Simulation summary

Calculations on the reaction Al(acac)2* + F* → Al vacancy + AlF(acac)2(g) at a top Al atom (originally bonded to 5 F) on amorphous AlF$_{3}$ (simulation cell with a 1.39 nm² cross-section parallel to the surface) with ωB97M-V//r²SCAN+rVV10 (remark: not checked against measurements; crowded by its periodic images; one site of one small amorphous model) yield an energy change on desorption of the etch product of 4.30 eV. With HSE06-D3(BJ)//r²SCAN+rVV10, we obtain for the reaction HfI* + 3 F* → Hf vacancy + HfF3I(g) at a top Hf atom (originally bonded to 5 F and 1 O) on amorphous HfO2 with 6.7 F per nm² (1.19 nm² cell) (remark: not checked against measurements; one patch of a glass that a learned potential made; the surface is metastable, as it has a lower form) an energy change on desorption of the etch product of 4.22 eV.